DFT results

Ba4AgZr3O12 (space group No. 229)
functional: DFT (r2SCAN)
interband ε2 (3 eV): 2.2
interband ε2 (5 eV): 0.32